Calculated properties

## GeWN₂S [#156]
DFT (r2SCAN) results
D_calc: 7.58 g cm⁻³
energy relative to competing phases: -4 meV per atom
energy of cohesion: 5.36 eV atom⁻¹

## Pb₂AuYBa₂ [#115]
DFT (PBE) results
D_calc: 7.73 g cm⁻³
energy relative to competing phases: 114 meV per atom
energy of cohesion: 3.40 eV atom⁻¹
electronic density of states at the Fermi level N(EF): 0.07 per eV per atom

## NbSnBa₂O₆ [#225]
DFT (r2SCAN) results
D_calc: 6.83 g cm⁻³
energy relative to competing phases: 118 meV per atom
energy of cohesion: 5.81 eV atom⁻¹

## zinc-blende AlAs [#216]
DFT (r2SCAN) results
D_calc: 3.70 g cm⁻³
energy relative to competing phases: -631 meV per atom
experiment: density = 3.76 g/cm³ (zincblende, calculated from lattice parameter)

## CdCa₂SrO₄ [#65]
DFT (r2SCAN) results
D_calc: 4.97 g cm⁻³
energy relative to competing phases: 30 meV per atom
energy of cohesion: 4.94 eV atom⁻¹

## V₂Hg₃O₈ [#14]
DFT (r2SCAN) results
D_calc: 6.14 g cm⁻³
energy relative to competing phases: -2 meV per atom
energy of cohesion: 4.13 eV atom⁻¹

## BaHSBr [P63mc]
r²SCAN+rVV10 results
D_calc: 3.59 g cm⁻³
energy relative to competing phases: 37 meV per atom
energy of cohesion: 3.90 eV atom⁻¹

## CoSr₂H₆I [#160]
r²SCAN+rVV10 results
D_calc: 3.98 g cm⁻³
energy relative to competing phases: 18 meV per atom
energy of cohesion: 3.19 eV atom⁻¹

## ZrO₅Cl₂ [#100]
r²SCAN+rVV10 results
D_calc: 2.87 g cm⁻³
energy relative to competing phases: 364 meV per atom
energy of cohesion: 4.00 eV atom⁻¹

## CdAg₂ [#63]
DFT (r2SCAN) results
D_calc: 10.01 g cm⁻³
energy relative to competing phases: 1 meV per atom
energy of cohesion: 2.33 eV atom⁻¹
electronic density of states at the Fermi level N(EF): 0.27 per eV per atom

## KF3 [R-3m]
r²SCAN+rVV10 results
D_calc: 2.84 g cm⁻³
energy relative to competing phases: -78 meV per atom
energy of cohesion: 2.50 eV atom⁻¹

## Ca₂CO₃I₂ [#150]
DFT (r2SCAN) results
D_calc: 3.27 g cm⁻³
energy of cohesion: 5.03 eV atom⁻¹

## AuRb₂CsO₂ [#58]
DFT (r2SCAN) results
D_calc: 5.52 g cm⁻³
energy relative to competing phases: 20 meV per atom
energy of cohesion: 2.99 eV atom⁻¹

## Zn2P2Se6 [C2/m]
r²SCAN+rVV10 results
D_calc: 4.81 g cm⁻³
energy relative to competing phases: -11 meV per atom
energy of cohesion: 3.04 eV atom⁻¹

## CsCuMgS2 [I-4m2]
r²SCAN+rVV10 results
D_calc: 4.09 g cm⁻³
energy relative to competing phases: -6 meV per atom
energy of cohesion: 3.81 eV atom⁻¹

## Ga4GeS4 [Pa-3]
r²SCAN+rVV10 results
D_calc: 4.25 g cm⁻³
energy relative to competing phases: 1 meV per atom
energy of cohesion: 3.85 eV atom⁻¹